Simulation summary

SrCu3O4 (Pm-3n), with the lattice vectors of CaCu3O4; BEEF-vdW; calculated Eg: 0.00 eV
Zr3Pt4Sb2As2 (I-42m); GGA-PBEsol; calculated Eg: 0.57 eV